DFT results

DD-r2SCAN + one-dimensional multiphonon theory with HSE06 coupling run on diamond cubic Si (Fd-3m, no. 227), defect pair of substitutional Bi and a N interstitial, net spin 0 μB at charge +2 and 1 μB at charge +1 (remark: such values missed their lab check badly, and real capture can be far faster) finished: direct non-radiative multiphonon capture cross-section for holes at 300 K, defect initially in charge state +1 = 7.3e-17 cm²
HISS + one-dimensional multiphonon theory with HSE06 coupling run on wurtzite OZn, Os substituting for Zn, net spin 2 μB at charge +2 and 3 μB at charge +1, in a metastable form at charge +2 (remark: a lower electronic state was found; the spin is unsure; such values missed their lab check badly, and real capture can be far faster) finished: direct non-radiative multiphonon capture cross-section for holes at 300 K, defect initially in charge state +1 = 1.3e-23 cm²